Computed values

We ran derived from HSE06, and from the study of a defect (r2SCAN+rVV10, against HSE06's band edges) on Zr substituting for Al in delafossite AgAlO₂ [R-3m, no. 166] and found that its ionized Zr defect formation energy at E_F = E_CBM is 3.78 eV.